Computed values

## ErCrCoSi2 (P4/nmm), (113) surface
DFT-r2SCAN results
surface energy σ: 1.84 J/m2